Calculated properties

Within r²SCAN, Al4As3Sb (Pmm2) (+0.5% biaxial strain in the (001) plane) is found to have an energy relative to the unstrained cell of 0.414 meV/atom and a mean in-plane stress, positive in tension of 0.544 GPa.

Within r2SCAN+D3(BJ), Tl4H4Te3Se (P1) (remark: doubtful) is found to have an electron effective mass of 0.25 electron masses.